Calculated properties

Crystal & Case & Functional & Remark & Result \\
\hline
thermal ALD of NiSi on Ni/Si-terminated NiSi(111) from Ni(EtCp)2, then SiH3N(CH3)2 & doses: 10 Pa for 2 s then 100 Pa for 10 s, with 5 s purges & a mean-field microkinetic model on rev-vdW-DF2 (worse than guessing on published processes) & this model missed its lab check; growth from the precursor alone may be false; the model has no sink for the precursor's carbon, so any that stays limits growth; no growth of NiSi, with solid C favoured; that may be false, as this functional puts deposition too far uphill & net Ni growth per cycle at 200 °C 0.00 atoms/nm²; net Si growth per cycle at 200 °C 0.0055 atoms/nm² \\
Ni grown by thermal ALD on Ni(111) from Ni(dmap)2/B₂H₆ & doses: 10 Pa for 2 s then 100 Pa for 10 s, with 5 s purges, dmap: 1-dimethylamino-2-propoxide & a mean-field microkinetic model on r²SCAN+rVV10//rev-vdW-DF2 (worse than guessing on published processes) & this model missed its lab check; the model has no sink for the precursor's carbon, so any that stays limits growth; saturation is unsure, as dense layers rebuild the surface; no growth of Ni, with solid B2O3 favoured; that may be false, as this functional puts deposition too far uphill & net Ni growth per cycle at 100 °C 0.00 atoms/nm² \\